Computed values

Within N12, Al2CdS4 in P-42m, #111 is found to have a lowest optical phonon frequency at Γ (imaginary shown as negative) of 65.89 1/cm, a mean clamped-ion dielectric constant of 4.794, a zero-frequency electronic refractive index (directional average) of 2.189 and an extraordinary minus ordinary refractive index of 0.009.
Within AM05+U, BiSc2O2 in I4/mmm, #139 is found to have a mean density of states in a window of roughly ±0.2 eV centred on EF of 0.114 states/eV per atom.
Ga2AlN3 in P3m1 (at 10 GPa) was studied in DFT (PBEsol), where its mean atomic volume equals 10.6 Å³ per atom.
OsRbF6 in R-3, #148 (in the unit cell of KOsF6) was studied in HSE06 hybrid DFT, where its net spin moment equals 0.38 Bohr magnetons per atom.
Within HSE06 hybrid DFT, Al2RuZr in F-43m, #216 is found to have a calculated energy gap of 0.64 eV.
Within BLYP, Zr2Si in I4/mcm, #140 is found to have a calculated energy gap of 0.00 eV. Experimentally, it has a band gap of 0 eV (tetragonal, metallic, no gap).
Be7CdS5Se3 in P3m1, #156 was studied in r2SCAN meta-GGA, where its electron band mass equals 0.53 mₑ.
Within DFT (PBEsol), Rh2IrTi3 in P4/mmm, #123 is found to have a mean atomic volume of 14.5 Å³ per atom.